First-principles data

compound  functional  remark  log10 of the upper-bound bimolecular rate constant in cm³/(molecule·s) at 100 °C (high-pressure limit)  log10 of the upper-bound bimolecular rate constant in cm³/(molecule·s) at 200 °C (high-pressure limit)  log10 of the upper-bound bimolecular rate constant in cm³/(molecule·s) at 300 °C (high-pressure limit)  log10 of the upper-bound bimolecular rate constant in cm³/(molecule·s) at 400 °C (high-pressure limit)
the gas-phase ligand exchange TaH3Cl2 + AlH3 → TaH4Cl + AlH2Cl  collision-limit rate theory on PW6B95-D3(BJ)//ωB97X-D3(BJ)  not checked against measurements; no saddle was found, and the real rate may be far lower; the pair may be trapped as a complex  -14.9  -13.5  -12.5  -11.9
gas-phase formation of ZrH4 and SiH3Cl from ZrH3Cl and SiH4 via ligand exchange  collision-limit rate theory on r2SCAN-D4//ωB97X-D3(BJ)  not checked against measurements; no saddle was found, and the real rate may be far lower  -29.6  -25.3  -22.5  -20.5
gas-phase formation of SiCl(OCH3)3 and Al(CH3O)Cl2 from Si(OCH3)4 and AlCl3 via ligand exchange  collision-limit rate theory on PW6B95-D3(BJ)//ωB97X-D3(BJ)  not checked against measurements; no saddle was found, and the real rate may be far lower; the pair may be trapped as a complex  -12.0  -11.2  -10.7  -10.4
gas-phase formation of GaH2(C2H5) and AlH2(C2H5) from GaH(C2H5)2 and AlH3 via ligand exchange  collision-limit rate theory on CCSD(T)//ωB97X-D3(BJ)  not checked against measurements; no saddle was found, and the real rate may be far lower  -9.4  -9.3  -9.3  -9.2